{"formula": "ordered PtS0.4Se1.6", "sg": "P-3m1, no. 164", "case": "Cl on the Se site (Cl_Se) (site 2 of 4), 1 in 32", "xc": "PBE+D3(BJ)", "ΔE_sub [eV]": 0.44}
{"formula": "NiFe", "sg": "P4/mmm", "case": "(110) surface, 6.9 Å film", "xc": "DFT-PBE", "remark": "doubtful: it includes the strain energy of another functional's geometry", "surface energy γ [J m⁻²]": 2.45}
{"formula": "W3MoS4O4", "sg": "Cm, no. 8", "xc": "DFT-r2SCAN", "remark": "doubtful: it includes the strain energy of another functional's geometry", "heat of formation [eV/atom]": -1.44}
{"formula": "ordered Si0.875Ge0.125", "sg": "P-43m, no. 215", "xc": "PBE0", "computed energy gap [eV]": 1.87}
{"formula": "Mg3Sc", "sg": "Pm-3m, no. 221", "case": "Cd on the Mg site (Cd_Mg), 1 in 24", "xc": "DFT-PBE", "density of electronic states g(E) within roughly 0.4 eV on either side of the Fermi level [states/eV per atom]": 0.843}
{"formula": "CuNbO3", "sg": "R-3c, no. 167", "xc": "DFT-PBEsol", "heat of formation [eV/atom]": -1.95}
{"formula": "MnP-type rhodium germanide(100)", "case": "5.7 Å film", "xc": "DFT-r2SCAN", "remark": "doubtful", "density of electronic states g(E) within roughly 0.2 eV on either side of the Fermi level [states/eV per atom]": 0.580}
{"formula": "wurtzite indium arsenide(10-10)", "sg": "P6_3mc, no. 186", "case": "11.2 Å film", "xc": "DFT-PBEsol", "⟨d_NN⟩ [Å]": 2.606, "extent of the slab's atomic coordinates along the surface normal [Å]": 9.305, "shortest interatomic contact [Å]": 2.553}
{"formula": "molybdenum diphosphide(010)", "sg": "Cmc2_1, no. 36", "case": "5.6 Å film", "xc": "DFT-PBEsol", "density of electronic states g(E) within roughly 0.2 eV on either side of the Fermi level [states/eV per atom]": 0.609}
{"formula": "vanadium disulfide", "case": "neutral vacancy on the vanadium sublattice (v_V) in a sheet, 36-atom cell", "xc": "DFT-PBEsol", "work function Φ [eV]": 5.62}
{"formula": "Cd3ZnS3Se", "sg": "Ima2, no. 46", "case": "Al on the Zn site (Al_Zn), 1 in 4", "xc": "DFT-PBEsol", "unit-cell edge length a [Å]": 8.182, "lattice parameter b [Å]": 8.203, "c [Å]": 11.58, "average distance from the dopant site to its 4 nearest neighbors [Å]": 2.332, "per-atom volume change ΔV/V_0 [%]": 1.169}
{"formula": "L10 NiPd(110)", "case": "9.4 Å film", "xc": "DFT-r2SCAN", "computed energy gap [eV]": 0.00}
{"formula": "ordered Sc0.8In0.2N", "sg": "C2/m, no. 12", "xc": "DFT (LDA)", "harmonic mean of the directional hole effective masses [m0]": 0.508}
{"formula": "PbZnS2", "sg": "R3m", "xc": "GLLB-SC", "m_e* [m0]": 0.35}
{"formula": "In4Ga2P3Sb2As", "sg": "Cm", "xc": "DFT-HSE06", "remark": "doubtful: it includes the strain energy of another functional's geometry", "mixing energy relative to In4Ga2P3Sb3 and In4Ga2P3As3 in the Cm structure [meV/atom]": 9.540}
{"formula": "ZrSnO4", "sg": "I41/amd", "xc": "rigid-ion Morse (force field)", "V/N [Å³/atom]": 13.5}